Calculated properties

Formula & System & Functional & Remark & Desorption energy of the gaseous product [eV] \\
\hline
otherwise unpassivated Ge(001)-(2×1) & reaction H* + H* → H2(g) (recombinative desorption) at neighbouring atoms of two dimers in one row (Ge-H and Si-H), 2.56 nm² surface cell & RPBE//r2SCAN+rVV10 & not checked against measurements; includes a rearrangement after desorption & -0.18 \\